Simulation summary

| Crystal | Space group | Case | Theory | Remark | Result |
|---|---|---|---|---|---|
| La2RhSi3 | P6/mmm | Ge substituting for Si, 1 in 12 | PBEsol | - | density of states N(E) averaged over approximately E<sub>F</sub> ± 0.4 eV 0.463 states/eV per atom |
| quadruple perovskite LaCr<sub>4</sub>Cu<sub>3</sub>O<sub>12</sub> | - | B incorporated on the O sublattice, site fraction 1/24 | r²SCAN | doubtful | change in cell volume per atom 3.039 % |
| RbFeS<sub>2</sub>O<sub>8</sub> | P-3 | neutral O-site vacancy (4-fold site), 36-atom cell, μ<sub>i</sub> = μ<sub>i</sub>(pure element) | HSE06 | not the ground state; doubtful: it includes the strain energy of another functional's geometry | ΔE<sub>f</sub> 2.7 eV |
| La<sub>2</sub>GeI<sub>2</sub> | R-3m | P incorporated on the Ge sublattice, site fraction 1/7 | r2SCAN+D3(BJ)-ATM | doubtful | total magnetic moment per cell 0.458 μ_B; maximum local spin moment 0.014 μ_B |
| Ti<sub>13</sub>Ni<sub>2</sub> | P-1 | - | HISS | - | density of states N(E) averaged over approximately E<sub>F</sub> ± 0.4 eV 0.643 states/eV per atom |
| CaNiSb2 | P4/nmm | (100) surface, 8.6 Å film | HSE06 | - | calculated band gap E<sub>g</sub> 0.0 eV |
| NpPd2Ge2 | I4/mmm | (100) surface, 4.1 Å film | PBEsol | - | WF 4.3 eV |
| Ni<sub>2</sub>AuGa | P4/mmm | Zn incorporated on the Ga sublattice, site fraction 1/8 | r²SCAN | - | substitutional energy 0.4 eV |
| magnesium hafnate | R-3 | - | LDA | doubtful: it includes the strain energy of another functional's geometry | formation enthalpy -3.6 eV per atom |
| Ni<sub>4</sub>Zn(110) surface | I4/m | 3.9 Å slab | PBEsol | - | calculated band gap E<sub>g</sub> 0.0 eV |
| CuSbSF<sub>2</sub> | Cmcm | - | N12-SX | - | calculated band gap E<sub>g</sub> 3.1 eV |
| ZrMnGe | - | (001) film, about 14 Å thick (on the ordered crystal's own axes) | SOGGA | - | WF 3.3 eV |
| Pb<sub>2</sub>TiSnO<sub>6</sub> | I4mm | - | LDA | - | formation enthalpy -2.1 eV per atom |
| Co2SnGe | P21/c | (010) surface, 9.4 Å film | r²SCAN | - | density of states N(E) averaged over approximately E<sub>F</sub> ± 0.2 eV 0.658 states/eV per atom |
| ordered Si<sub>0.5</sub>Sn<sub>0.5</sub>(001) surface | P4<sub>3</sub>22 | d<sub>slab</sub> = 5.9 Å, hydrogen termination | PBEsol | - | conduction band minimum below the vacuum level 3.4 eV |
| As2SSe2 | R-3m | sheet, 1 layer | HSEsol | - | valence band maximum below the vacuum level 5.6 eV |